First-principles data

## Li3BiMnO6 (C2)
r2SCAN+U results
formation energy: -1.8 eV per atom

## Ba3Bi2PuO9 (P-3m1)
r2SCAN meta-GGA results
formation energy: -2.4 eV per atom

## Sc3Au2In (P4/mmm)
r2SCAN meta-GGA results
formation energy: -0.8 eV per atom

## Sc6ZnAl5 (Cmmm)
r2SCAN meta-GGA results
formation energy: -0.5 eV per atom

## CsMgCl3·6H2O (C2/c)
r2SCAN meta-GGA results
formation energy: -1.3 eV per atom

## Fr3BAs2 (C2/c)
r2SCAN+rVV10 results
formation energy: -0.5 eV per atom

## BaNiSb (P213)
r2SCAN+rVV10 results
formation energy: -0.7 eV per atom

## VAu2Zn (P4/mmm)
r2SCAN meta-GGA results
formation energy: -0.2 eV per atom

## RbGdMgSe3 (Cmcm)
r2SCAN+rVV10 results
formation energy: -1.8 eV per atom

## Co2PtAl3 (P4/mmm)
r2SCAN meta-GGA results
formation energy: -0.7 eV per atom

## K2Na2ThO4 (C2/m)
r2SCAN meta-GGA results
formation energy: -2.3 eV per atom

## Sc3Pt4Al4 (Immm)
r2SCAN meta-GGA results
formation energy: -1.1 eV per atom